First-principles data

GeSe in the amorphous state, reaction Ge-Se + H2 → Ge-H + H-Se of one molecule with one Ge-Se bond, at one 2.48 Å bond picked for a low transition state, with the attacked Ge bonded to 2 Se and 2 Ge, and the leaving Se to 2 Ge at an angle of 86° to the bond, with the molecule beside it, before it reacts by r²SCAN+rVV10 (remark: a learned potential made the glass) -> Bader charge on the attacked Ge atom 0.44 e, leaving Se Bader charge -0.54 e, partial charge (Bader) on the attacking H of the molecule 0.02 e, transferred-H Bader charge -0.05 e